DFT results

triclinic C24H16F4I2N2 (space group P-1, no. 2); vdW-DF-cx (remark: doubtful: the k-points may have missed a band edge, or a crossing of bands); electron band mass 8.06 m_e